crystal; case; functional; remark; ¹⁴N Fermi contact hyperfine constant [MHz]; axial part b of the ¹⁴N hyperfine interaction (A∥ = a_iso + 2b) [MHz]; ¹⁴N NQCC [MHz]; nuclear quadrupole coupling asymmetry η; local spin population from Voronoi analysis [electrons]; l = 0 projected spin population in the atom's PAW sphere [electrons]
beta-Si₃N₄; complex of phosphorus incorporated on the silicon sublattice and phosphorus incorporated on the silicon sublattice, charge +1, spin 1/2, about C1 symmetry, nucleus: N with 1 P at 1.69 Å and 2 Si at 1.72 to 1.76 Å, 1.69 Å from the atom with the most spin; HSE06 hybrid DFT; this charge is never the stable one; 48.3; 4.37; -2.74; 0.65; 0.099; 0.015